Cu₂In₂S₃Te in C2, I_S (site 1 of 2), doped with 16.7% iodine | HSE06 hybrid DFT | theoretical widest band gap in the vicinity of the Fermi level 0.497 eV | theoretical energy gap between occupied and unoccupied states 0.000 eV
TiIrGa₅ in P4/mmm, Si_Ga (11-fold site), doped with 10% silicon | r2SCAN meta-GGA | DOS within ~0.4 eV of E_F 0.403 states/eV per atom
CaMgTaN₃ in P2₁/m, (100)-oriented surface, 11.5 Å thick film | BEEF-vdW | ionization potential 3.10 eV
TaNbAs₂ in Pc | r2SCAN meta-GGA | atomic volume 17.5 Å³ per atom
Cs₂Sb in Pnma, (100)-oriented surface, 16.0 Å thick film | HISS | EA 1.05 eV
Sn₃Ge₅Si₄ in Cm, neutral V_Si (next to 3 Ge and 1 Si), 36 atoms/cell | r2SCAN meta-GGA | theoretical energy gap between occupied and unoccupied states 0.000 eV
Ca₅Ir₃S₆O₆ in P-62m | HSE06 hybrid DFT (remark: doubtful) | ΔE_f -1.26 eV per atom
Hf2Ti4SiGeO16 in Immm | DFT (PBEsol) | ΔE_f -3.00 eV per atom